Formula; Case; Theory; Remark; Result
TiSi₂(001) (Strukturbericht C54, clean surface); "surface Ti atom (bonded to H and 8 Si, and to C of the adsorbate; 0.1 Å above the adsorbate-free surface's top heavy atom) beside intact adsorbed GaMe3, adsorption density 0.64 nm⁻²"; PBEsol ΔSCF on r2SCAN+rVV10 geometries; "its lab check passed, but had no case like this; the thin slab distorts; the surface is metastable, as it has a lower form; its calibration, in a metal, may not carry over; at best metastable, as a reacted form is lower"; EB(Ti 2p3/2) (EF = 0, calibrated to one experimental line) 453.98 eV
bare TiN(100) surface; "surface Ti atom (bonded to 5 N, and to Cl of the adsorbate; 0.1 Å below the adsorbate-free surface's top heavy atom) beside intact adsorbed AlMe2Cl, adsorption density 0.86 nm⁻²"; RPBE ΔSCF on r2SCAN+rVV10 geometries; "its lab check passed, but had no case like this; its calibration, in a metal, may not carry over"; EB(Ti 2p3/2) (EF = 0, calibrated to one experimental line) 454.82 eV
clean anatase TiO₂(101); "surface Ti atom (bonded to 5 O, and to F of the adsorbate; 0.7 Å below the adsorbate-free surface's top heavy atom; one of 2 alike) beside reacted MoF6 (split into F5Mo (on O and Ti) and F (on Ti)), adsorption density 0.86 nm⁻²"; PBEsol ΔSCF on r2SCAN+rVV10 geometries; "its lab check passed, but had no case like this; its calibration, in a metal, may not carry over; other products may be lower; less sure for a transition metal in a compound"; binding energy Eb of the titanium 2p3/2 level with respect to the vacuum level of the surface without adsorbates (calibrated to one measured line) 462.95 eV
monoclinic HfO2(010) between TiN(001) electrodes with 7.5 more O per nm²; "Ti atom (bonded to 6 N at 2.08 to 2.14 Å; 4.4 Å into the electrode from the electrode's outer plane) in a stack"; PBEsol ΔSCF on r2SCAN geometries; "atoms' shifts narrowly missed their lab check; one small model of the interface"; "EB(Ti 2p3/2) relative to EF, calibrated to one measured peak 455.59 eV; relative Ti 2p binding energy (mean line inside the electrode set to zero) 0.01 eV; Ti 2p core-level shift in the initial-state approximation, referenced to the mean line inside the electrode 0.01 eV; Ti 2p BE shift due to final-state effects, relative to the mean BE inside the electrode 0.00 eV"